First-principles data

[DFT (PBEsol)] Ag1 Ca1 Ge2 in P21/m: wavenumber of the lowest-lying optical phonon at the Brillouin zone centre (negative if imaginary) = 63.75 cm^-1
[hybrid DFT (HSE06)] Al2 Cu1 Pt1 Ti2 in P-6m2: theoretical electronic band gap = 0.00 eV
[DFT (PBEsol)] Ge1 In1 Ni1 in F-43m: wavenumber of the lowest-lying optical phonon at the Brillouin zone centre (negative if imaginary) = 150.2 cm^-1
[DFT (PBEsol)] Cd1 Pb2 S2 Se1 in I4/mmm, gallium-on-lead substitution (Ga_Pb), 1 in 10: average DOS within approximately ±0.4 eV of the Fermi level = 0.157 states/eV per atom
[r2SCAN+SOC] Al1 Au1 S2 in C2/c, (001) slab, 14.6 Å film: theoretical electronic band gap = 1.60 eV
[DFT (r2SCAN)] Co3Cu, (11-20) film, about 7 Å thick ({110} on the underlying cubic axes), with Pt for the outermost Cu: electron work function = 4.71 eV
[DFT (LDA)] Ti10Si7 in P-31m, Ga substituting for Si (12-fold site), 1 in 14 (remark: doubtful: it includes the strain energy of another functional's geometry): energy of substitution = 0.81 eV
[DFT (LDA)] CsNaHgTe2 in I-4m2, neutral Hg vacancy, 45-atom cell: theoretical largest energy gap near the Fermi level = 0.525 eV, theoretical gap between the highest occupied and lowest unoccupied levels = 0.000 eV